Simulation summary

compound & symmetry & case & theory & net magnetization [Bohr magnetons per atom] \\
\hline
Ti2Fe4AlGa & P4/mmm & 1 + 1 superlattice & GGA-PBEsol & 0.14 \\